{"compound": "amorphous In-Zn oxide (In:Zn = 5:1)", "system": "O atom (bonded to 3 In; 2.94 Å from the defect) at interstitial H (charge -1; as a hydroxyl; nearest metals In at 2.5 Å, In at 2.6 Å, In at 2.6 Å, In at 2.7 Å and In at 3.0 Å)", "method": "HSE06 on r2SCAN geometries", "remark": "such values missed their lab check; a learned potential made the glass; it may ionize in a larger cell; metals trap two of the electrons, and in HSE06 such forms are almost never as stable as charge +1; includes a lasting rearrangement of the glass", "nuclear quadrupole coupling constant C_Q of ¹⁷O [MHz]": 5.36}
{"compound": "amorphous In-Ga-Zn oxide (In:Ga:Zn = 2:3:1)", "system": "O atom (bonded to 3 Ga and 1 Zn; 3.66 Å from the defect) at interstitial H (charge -1; as a hydroxyl; nearest metals Zn at 2.5 Å, Ga at 2.6 Å, In at 2.8 Å, In at 2.9 Å and In at 3.0 Å)", "method": "DFT (r2SCAN)", "remark": "such values missed their lab check; a learned potential made the glass; metals trap two of the electrons, and in HSE06 such forms are almost never as stable as charge +1; includes a lasting rearrangement of the glass", "nuclear quadrupole coupling constant C_Q of ¹⁷O [MHz]": -2.27, "asymmetry η_Q of the quadrupole coupling tensor": 0.41}
{"compound": "amorphous Ga-Zn oxide (Ga:Zn = 2:1)", "system": "O atom (bonded to 2 Ga and 1 Zn; 1.61 Å from the defect) at interstitial H (charge -1; as a hydroxyl; nearest metals Ga at 2.4 Å, Ga at 2.4 Å, Ga at 2.5 Å, Ga at 2.5 Å and Ga at 2.6 Å)", "method": "LAK on r2SCAN geometries", "remark": "such values missed their lab check; a learned potential made the glass; metals trap two of the electrons, and in HSE06 such forms are almost never as stable as charge +1", "nuclear quadrupole coupling constant C_Q of ¹⁷O [MHz]": 3.98}
{"compound": "glassy InGaZnO4", "system": "O atom (bonded to 1 In and 2 Ga at 1.81 to 2.06 Å), quenched, defect-free, sample ID 4", "method": "r2SCAN with semicore states", "remark": "such values missed their lab check; a learned potential made the glass", "nuclear quadrupole coupling constant C_Q of ¹⁷O [MHz]": 5.24}
{"compound": "a-In–Ga–Zn–O with cation ratio In:Ga:Zn = 2:2:1", "system": "O atom (of a hydroxyl; neighbours Zn at 1.99 Å (which has 4 O), In at 2.17 Å (5 O), In at 2.59 Å (6 O); H at 1.010 Å; 1.01 Å from the defect) at interstitial H (charge +1; as a hydroxyl; nearest metals Zn at 2.4 Å, In at 2.6 Å, In at 2.7 Å, Zn at 2.8 Å and Ga at 2.9 Å)", "method": "DFT (r2SCAN)", "remark": "such values missed their lab check; a learned potential made the glass", "nuclear quadrupole coupling constant C_Q of ¹⁷O [MHz]": -3.34, "asymmetry η_Q of the quadrupole coupling tensor": 0.42}
{"compound": "a-In–Ga–Zn–O with cation ratio In:Ga:Zn = 1:1:2", "system": "O atom (bonded to 2 In and 2 Zn at 2.02 to 2.29 Å), quenched, defect-free, sample ID 3", "method": "HSE06 on r2SCAN geometries", "remark": "such values missed their lab check; a learned potential made the glass", "nuclear quadrupole coupling constant C_Q of ¹⁷O [MHz]": 3.02}
{"compound": "a-In–Ga–Zn–O with cation ratio In:Ga:Zn = 5:1:3", "system": "O atom (bonded to 3 In and 1 Zn; 3.91 Å from the defect) at interstitial H (charge -1; as H on metal; nearest metals In at 1.8 Å, Ga at 2.0 Å, Ga at 2.6 Å, Zn at 2.8 Å and In at 3.4 Å)", "method": "LAK on r2SCAN geometries", "remark": "such values missed their lab check; a learned potential made the glass; usually not the lowest form at this charge", "nuclear quadrupole coupling constant C_Q of ¹⁷O [MHz]": 2.69}
{"compound": "a-In–Ga–Zn–O with cation ratio In:Ga:Zn = 1:3:2", "system": "O atom (bonded to 2 In and 1 Ga; 2.58 Å from the defect) at an O vacancy holding one H (charge -1; as H on metal; the missing O was bonded to 1 In and 2 Ga; nearest metals Ga at 1.8 Å, Ga at 2.0 Å, Ga at 2.8 Å, In at 3.0 Å and Zn at 3.3 Å)", "method": "HSE06 on r2SCAN geometries", "remark": "such values missed their lab check; a learned potential made the glass; metals trap two of the electrons, and in HSE06 such forms are almost never as stable as charge +1; includes a lasting rearrangement of the glass", "nuclear quadrupole coupling constant C_Q of ¹⁷O [MHz]": 6.13}
{"compound": "Ga-Zn-O in the amorphous phase (Ga:Zn at. ratio 1:5)", "system": "O atom (bonded to 4 Zn; 3.12 Å from the defect) at interstitial H (charge +1; as a hydroxyl; nearest metals Zn at 2.4 Å, Zn at 2.5 Å, Zn at 2.5 Å, Zn at 2.6 Å and Zn at 2.6 Å)", "method": "LAK on r2SCAN geometries", "remark": "such values missed their lab check; a learned potential made the glass", "nuclear quadrupole coupling constant C_Q of ¹⁷O [MHz]": -0.21}
{"compound": "amorphous In-Ga-Zn oxide (In:Ga:Zn = 2:1:3)", "system": "O atom (bonded to 1 In, 2 Ga and 1 Zn at 1.96 to 2.28 Å), defect-free, quenched sample 1", "method": "LAK on r2SCAN geometries", "remark": "such values missed their lab check; a learned potential made the glass", "nuclear quadrupole coupling constant C_Q of ¹⁷O [MHz]": 1.95}
{"compound": "a-In–Ga–Zn–O with cation ratio In:Ga:Zn = 1:1:4", "system": "O atom (bonded to 4 Zn; 3.14 Å from the defect) at an O vacancy holding one H (charge -1; as H on metal; the missing O was bonded to 4 Zn; nearest metals Zn at 1.5 Å, Zn at 1.7 Å, In at 2.1 Å, Zn at 2.7 Å and Zn at 3.3 Å)", "method": "LAK on r2SCAN geometries", "remark": "such values missed their lab check; a learned potential made the glass; it may ionize in a larger cell; metals trap two of the electrons, and in HSE06 such forms are almost never as stable as charge +1", "nuclear quadrupole coupling constant C_Q of ¹⁷O [MHz]": -2.12}
{"compound": "In-Ga-O in the amorphous phase (In:Ga at. ratio 1:1)", "system": "O atom (bonded to 3 In; 3.92 Å from the defect) at interstitial H (charge -1; as H on metal; nearest metals In at 1.8 Å, Ga at 2.3 Å, Ga at 2.9 Å, In at 3.0 Å and Ga at 3.2 Å)", "method": "LAK on r2SCAN geometries", "remark": "such values missed their lab check; a learned potential made the glass; usually not the lowest form at this charge", "nuclear quadrupole coupling constant C_Q of ¹⁷O [MHz]": 5.41}
{"compound": "Ga-Zn-O in the amorphous phase (Ga:Zn at. ratio 5:1)", "system": "O atom (bonded to 2 Ga and 1 Zn; 3.22 Å from the defect) at an O vacancy (charge 0; the missing O was bonded to 2 Ga and 2 Zn; nearest metals Ga at 1.5 Å, Ga at 1.7 Å, Zn at 2.5 Å, Zn at 2.6 Å and Ga at 3.3 Å)", "method": "HSE06 on r2SCAN geometries", "remark": "such values missed their lab check; a learned potential made the glass", "nuclear quadrupole coupling constant C_Q of ¹⁷O [MHz]": 5.42}
{"compound": "In-Zn-O in the amorphous phase (In:Zn at. ratio 1:3)", "system": "O atom (bonded to 4 Zn; to 3 Zn without the defect; 3.79 Å from the defect) at interstitial H (charge +1; as a hydroxyl; nearest metals Zn at 2.4 Å, Zn at 2.5 Å, Zn at 2.6 Å, In at 2.7 Å and Zn at 2.8 Å)", "method": "DFT (r2SCAN)", "remark": "such values missed their lab check; a learned potential made the glass; includes a lasting rearrangement of the glass", "nuclear quadrupole coupling constant C_Q of ¹⁷O [MHz]": 4.34, "asymmetry η_Q of the quadrupole coupling tensor": 0.67}
{"compound": "a-In–Ga–Zn–O with cation ratio In:Ga:Zn = 1:3:6", "system": "O atom (bonded to 1 Ga and 3 Zn; to 4 Zn without the defect; 2.93 Å from the defect) at an O vacancy (charge 0; the missing O was bonded to 2 Ga and 1 Zn; nearest metals Ga at 1.3 Å, Ga at 1.3 Å, Zn at 3.0 Å, Zn at 3.0 Å and Zn at 3.5 Å)", "method": "DFT (r2SCAN)", "remark": "such values missed their lab check; a learned potential made the glass; includes a lasting rearrangement of the glass", "nuclear quadrupole coupling constant C_Q of ¹⁷O [MHz]": -3.06, "asymmetry η_Q of the quadrupole coupling tensor": 0.71}
{"compound": "In-Zn-O in the amorphous phase (In:Zn at. ratio 1:1)", "system": "O atom (bonded to 3 In; 3.35 Å from the defect) at an O vacancy holding one H (charge -1; as H on metal; the missing O was bonded to 4 In; nearest metals In at 1.9 Å, In at 2.1 Å, In at 2.3 Å, In at 2.6 Å and Zn at 3.1 Å)", "method": "LAK on r2SCAN geometries", "remark": "such values missed their lab check; a learned potential made the glass; it may ionize in a larger cell; metals trap two of the electrons, and in HSE06 such forms are almost never as stable as charge +1", "nuclear quadrupole coupling constant C_Q of ¹⁷O [MHz]": 4.79}
{"compound": "amorphous In2O3", "system": "O atom (bonded to 4 In at 2.14 to 2.28 Å) (the lower in coupling of 2 such), defect-free, quenched sample 3", "method": "LAK on r2SCAN geometries", "remark": "such values missed their lab check; a learned potential made the glass", "nuclear quadrupole coupling constant C_Q of ¹⁷O [MHz]": -2.96}
{"compound": "amorphous In-Ga-Zn oxide (In:Ga:Zn = 2:1:2)", "system": "O atom (bonded to 2 In and 2 Zn; to 3 In and 1 Zn without the defect; 2.55 Å from the defect) at interstitial H (charge -1; as H on metal; nearest metals In at 1.8 Å, Zn at 1.8 Å, In at 3.0 Å, Zn at 3.1 Å and Zn at 3.2 Å)", "method": "HSE06 on r2SCAN geometries", "remark": "such values missed their lab check; a learned potential made the glass; usually not the lowest form at this charge", "nuclear quadrupole coupling constant C_Q of ¹⁷O [MHz]": -4.44}
{"compound": "In-Ga-O in the amorphous phase (In:Ga at. ratio 1:5)", "system": "O atom (bonded to 3 In and 1 Ga; 3.97 Å from the defect) at an O vacancy holding one H (charge -1; as H on metal; the missing O was bonded to 1 In and 2 Ga; nearest metals Ga at 1.9 Å, In at 2.0 Å, Ga at 2.4 Å, Ga at 3.4 Å and Ga at 3.6 Å)", "method": "HSE06 on r2SCAN geometries", "remark": "such values missed their lab check; a learned potential made the glass; metals trap two of the electrons, and in HSE06 such forms are almost never as stable as charge +1", "nuclear quadrupole coupling constant C_Q of ¹⁷O [MHz]": 2.46}
{"compound": "amorphous Ga2O3", "system": "O atom (bonded to 3 Ga; 3.98 Å from the defect) at an O vacancy (charge +2; the missing O was bonded to 3 Ga; nearest metals Ga at 2.2 Å, Ga at 2.3 Å, Ga at 2.7 Å, Ga at 3.3 Å and Ga at 3.8 Å)", "method": "HSE06 on r2SCAN geometries", "remark": "such values missed their lab check; a learned potential made the glass", "nuclear quadrupole coupling constant C_Q of ¹⁷O [MHz]": 4.29}
{"compound": "a-In–Ga–Zn–O with cation ratio In:Ga:Zn = 5:1:6", "system": "O atom (neighbours Zn at 1.97 Å (which has 5 O), Zn at 1.98 Å (3 O), In at 2.06 Å (5 O), Zn at 2.43 Å (4 O); 2.81 Å from the defect) at interstitial H (charge -1; as H on metal; nearest metals Zn at 1.6 Å, Zn at 1.7 Å, In at 2.7 Å, In at 3.4 Å and Ga at 3.6 Å)", "method": "LAK on r2SCAN geometries", "remark": "such values missed their lab check; a learned potential made the glass; usually not the lowest form at this charge; includes a lasting rearrangement of the glass", "nuclear quadrupole coupling constant C_Q of ¹⁷O [MHz]": 3.97, "asymmetry η_Q of the quadrupole coupling tensor": 0.70}
{"compound": "a-In–Ga–Zn–O with cation ratio In:Ga:Zn = 1:4:1", "system": "O atom (bonded to 3 Ga; 2.86 Å from the defect) at an O vacancy (charge 0; the missing O was bonded to 1 In and 1 Ga; nearest metals Ga at 1.6 Å, In at 1.7 Å, Ga at 2.8 Å, Zn at 3.0 Å and Ga at 3.7 Å)", "method": "HSE06 on r2SCAN geometries", "remark": "such values missed their lab check; a learned potential made the glass", "nuclear quadrupole coupling constant C_Q of ¹⁷O [MHz]": 5.59}
{"compound": "In-Ga-O in the amorphous phase (In:Ga at. ratio 3:1)", "system": "O atom (neighbours Ga at 1.83 Å (which has 4 O), In at 2.09 Å (5 O), In at 2.15 Å (5 O); 3.02 Å from the defect) at an O vacancy (charge 0; the missing O was bonded to 3 In and 1 Ga; nearest metals Ga at 1.5 Å, In at 1.8 Å, In at 2.4 Å, In at 3.3 Å and Ga at 3.3 Å)", "method": "HSE06 on r2SCAN geometries", "remark": "such values missed their lab check; a learned potential made the glass", "nuclear quadrupole coupling constant C_Q of ¹⁷O [MHz]": 4.95, "asymmetry η_Q of the quadrupole coupling tensor": 0.32}
{"compound": "a-In–Ga–Zn–O with cation ratio In:Ga:Zn = 10:1:1", "system": "O atom (bonded to 4 In; 2.64 Å from the defect) at interstitial H (charge -1; as H on metal; nearest metals In at 1.8 Å, In at 1.8 Å, In at 3.2 Å, In at 3.3 Å and In at 3.5 Å)", "method": "DFT (r2SCAN)", "remark": "such values missed their lab check; a learned potential made the glass; usually not the lowest form at this charge; includes a lasting rearrangement of the glass", "nuclear quadrupole coupling constant C_Q of ¹⁷O [MHz]": 2.11, "asymmetry η_Q of the quadrupole coupling tensor": 0.74}